Simulation summary

| crystal | symmetry | theory | hole effective mass mh* harmonically averaged over directions [m₀] | Hill shear modulus [GPa] | E_VRH [GPa] | Poisson's ratio (Hill) | longitudinal sound velocity vl (polycrystalline) [km/s] |
|---|---|---|---|---|---|---|---|
| monoclinic AuAlS2 | No. 13 | PBEsol | 0.331 | 36.38 | 95.57 | 0.313 | 4.541 |